compound & space group & case & theory & result \\
\hline
Cd4SSe3 & Cm & (010) surface, 4.3 Å film & GGA-PBE & γ$_{surf}$ 0.21 J/m² \\
ordered InAs$_{0.5}$Sb$_{0.5}$(100) slab & Pmn2$_{1}$, no. 31 & thickness t = 6.8 Å & rev-vdW-DF2 & ionization potential (IP) 4.91 eV \\